Computed values

| Compound | Symmetry | Theory | Theoretical smallest valence-to-conduction band gap at the same k-point [eV] | experiment |
|---|---|---|---|---|
| CoSb$_3$ | Im-3 | DD-RSH-CAM | 1.065 | band gap = 0.23 eV (skutterudite) |